* zinc-blende GaSb (space group F-43m), Si on Sb's site next to Te on Sb's site, charge 0, Cs symmetry: HSE06 at r²SCAN's lattice Si–Ga separation averaged over 4 neighbours of the defect's silicon atom (64-site supercell, single-k-point sampling) 2.433 Å